DFT results

amorphous Al<sub>2</sub>O<sub>3</sub> with 7.2 OH sites per square nanometer on which Ru(PhEt)(Et-chd) has chemisorbed by Ru-O bond formation and H transfer from surface O-H to the Et-chd ligand, reaction Ru(PhEt)(Et-chd·H)* + H2 → Ru(Et-chd·H)(H2)* + PhEt (with further changes of bonds), 1.11 nm² supercell, gas pressure 10 Pa by transition-state theory on HSE06-D3(BJ)//r²SCAN+rVV10 (remark: not checked against measurements; a higher saddle may lie on the way; a lower path may exist; one patch of a glass that a learned potential made; other bonds change too; the slab has a lower form) -> base-10 logarithm of the per-site net rate in s⁻¹ at 150 °C, assuming no competing reactions 1.9, base-10 logarithm of the per-site net rate in s⁻¹ at 250 °C, assuming no competing reactions 2.3, base-10 logarithm of the per-site net rate in s⁻¹ at 350 °C, assuming no competing reactions 2.5, base-10 logarithm of the per-site net rate in s⁻¹ at 450 °C, assuming no competing reactions 2.7